Within GGA-PBE, Li4P4PbSi [Amm2] is found to have a density of electronic states g(E) within roughly 0.2 eV on either side of the Fermi level of 0.220 states/eV per atom.